B6La (Pm-3m), -3% biaxial strain in the (111) plane / PET-MAD-S 1.6 (machine-learned potential) / strain energy per atom: 14.46 meV atom⁻¹ / mean in-plane stress σ∥ (positive = tensile): -7.692 GPa
Li2Ga2Se3S (Cm), +2% biaxial strain in the (001) plane / PET-MAD-S 1.6 (machine-learned potential) / strain energy per atom: 3.130 meV atom⁻¹ / mean in-plane stress σ∥ (positive = tensile): 1.068 GPa
GeSb2Se4, 2D form, +2% biaxial strain in its plane / rev-vdW-DF2 / strain energy per atom: 5.078 meV atom⁻¹ / mean normal membrane stress (tension positive): 2.095 N/m
GeMgO3 (R32), -1.6% biaxial strain in the (11-20) plane / rigid-ion Morse (force field) / strain energy per atom: 6.237 meV atom⁻¹ / mean in-plane stress σ∥ (positive = tensile): -6.541 GPa
Cd6S3Se2Te (P3m1), -1.5% biaxial strain in the (0001) plane / PBE / strain energy per atom: 3.474 meV atom⁻¹ / mean in-plane stress σ∥ (positive = tensile): -1.221 GPa
Bi3GeSbTe7 (P3m1), +2.4% uniaxial strain along [11-20] / rev-vdW-DF2 / strain energy per atom: 2.862 meV atom⁻¹ / uniaxial stress σ (positive in tension): 1.168 GPa
alpha-N4Si3, +0.75% biaxial strain in the (0001) plane / PBE / strain energy per atom: 1.684 meV atom⁻¹ / mean in-plane stress σ∥ (positive = tensile): 3.507 GPa
Fe2PSbSe6, 2D form, +6% biaxial strain in its plane / SevenNet-l3i5 (machine-learned potential) / strain energy per atom: 30.73 meV atom⁻¹ / mean normal membrane stress (tension positive): 2.219 N/m
Ag5CuSn2 (Pmm2), -3% biaxial strain in the (001) plane / PBEsol (remark: doubtful) / strain energy per atom: 11.97 meV atom⁻¹
TiTaW2Mo4 (P4/mmm), +0.75% biaxial strain in the (001) plane / EAM (force field) / strain energy per atom: 2.264 meV atom⁻¹ / mean in-plane stress σ∥ (positive = tensile): 2.964 GPa
rutile MgF2 (P42/mnm), -2.4% biaxial strain in the (001) plane / r2SCAN+D3(BJ) / strain energy per atom: 8.161 meV atom⁻¹ / mean in-plane stress σ∥ (positive = tensile): -5.236 GPa
N6Nb3Ti2V (P3m1), +3% biaxial strain in the (0001) plane, other dimensions held / PET-OMat-S (machine-learned potential) / strain energy per atom: 27.51 meV atom⁻¹ / mean in-plane stress σ∥ (positive = tensile): 13.37 GPa
zinc-blende AsIn, -3% biaxial strain in the (001) plane / PBE+D3(BJ) / strain energy per atom: 11.86 meV atom⁻¹ / mean in-plane stress σ∥ (positive = tensile): -2.303 GPa
marcasite-type OsP2, +1.6% uniaxial strain along [010], other dimensions held / r2SCAN / strain energy per atom: 6.625 meV atom⁻¹ / uniaxial stress σ (positive in tension): 8.747 GPa
B2NP (Cm), +1.2% uniaxial strain along [001] / PBE+D3 / strain energy per atom: 1.775 meV atom⁻¹ / uniaxial stress σ (positive in tension): 4.792 GPa
AlGa2O6Sc (R3), -2.4% uniaxial strain along [0001] / PET-OMAD-S (machine-learned potential) / strain energy per atom: 4.251 meV atom⁻¹ / uniaxial stress σ (positive in tension): -5.749 GPa
Pb4Se5Sn (I4/mmm), +0.8% uniaxial strain along [001] / GFN1-xTB (tight binding) / strain energy per atom: 1.413 meV atom⁻¹ / uniaxial stress σ (positive in tension): 2.189 GPa
ordered Hf0.25Zr0.75O2 (Amm2), +0.5% biaxial strain in the (010) plane / r2SCAN / strain energy per atom: 0.384 meV atom⁻¹ / mean in-plane stress σ∥ (positive = tensile): 1.418 GPa
ordered Ge0.5Si0.5C (P3m1), +2% biaxial strain in the (0001) plane / PBE / strain energy per atom: 13.80 meV atom⁻¹ / mean in-plane stress σ∥ (positive = tensile): 9.457 GPa
AsNbPTa (Pmm2), -0.75% biaxial strain in the (001) plane / MACE-MPA-0 (machine-learned potential) / strain energy per atom: 2.281 meV atom⁻¹ / mean in-plane stress σ∥ (positive = tensile): -2.971 GPa
epsilon-CW2, +2.4% biaxial strain in the (10-10) plane, other dimensions held / PET-OMat-S (machine-learned potential) / strain energy per atom: 31.75 meV atom⁻¹ / mean in-plane stress σ∥ (positive = tensile): 15.66 GPa
Zn2SeTe (Pm), -2.25% biaxial strain in the (001) plane, other dimensions held / Stillinger-Weber (force field) / strain energy per atom: 15.44 meV atom⁻¹ / mean in-plane stress σ∥ (positive = tensile): -4.543 GPa
LuO3Y (R3c), -0.75% uniaxial strain along [11-20] / PBEsol / strain energy per atom: 0.485 meV atom⁻¹ / uniaxial stress σ (positive in tension): -1.418 GPa
Bi2Pb2Se5 (P-3m1), -1% biaxial strain in the (0001) plane / rev-vdW-DF2 / strain energy per atom: 1.592 meV atom⁻¹ / mean in-plane stress σ∥ (positive = tensile): -0.777 GPa
Al3Ni5 (Cmmm), -1% biaxial strain in the (001) plane / EAM (force field) / strain energy per atom: 2.044 meV atom⁻¹ / mean in-plane stress σ∥ (positive = tensile): -2.965 GPa
Be2GeLiSi (P4/nmm), -1.5% biaxial strain in the (001) plane, other dimensions held / PBE / strain energy per atom: 3.395 meV atom⁻¹ / mean in-plane stress σ∥ (positive = tensile): -2.800 GPa
CSi7 (P3m1), -1.6% uniaxial strain along [11-20] / Tersoff (force field) / strain energy per atom: 1.730 meV atom⁻¹ / uniaxial stress σ (positive in tension): -1.968 GPa
HfNTi (Pmn2_1), +1.2% biaxial strain in the (010) plane / PET-OMAD-S (machine-learned potential) / strain energy per atom: 2.729 meV atom⁻¹ / mean in-plane stress σ∥ (positive = tensile): 1.632 GPa
ordered Sn0.5Si0.5O2 (P2), +2% uniaxial strain along [010] / PET-OMat-S (machine-learned potential) / strain energy per atom: 0.596 meV atom⁻¹ / uniaxial stress σ (positive in tension): 0.586 GPa
Ca2FeO3Cl, sheet, +2% biaxial strain in its plane / SevenNet-0 (machine-learned potential) / strain energy per atom: 7.023 meV atom⁻¹ / mean normal membrane stress (tension positive): 5.043 N/m
Ag3As2Ca3P (P-6), +2.4% biaxial strain in the (0001) plane, other dimensions held / MACE-MPA-0 (machine-learned potential) / strain energy per atom: 10.59 meV atom⁻¹ / mean in-plane stress σ∥ (positive = tensile): 3.098 GPa
CaS8Ti4 (R-3m), +2% uniaxial strain along [11-20] / PET-OMat-S (machine-learned potential) / strain energy per atom: 2.732 meV atom⁻¹ / uniaxial stress σ (positive in tension): 1.983 GPa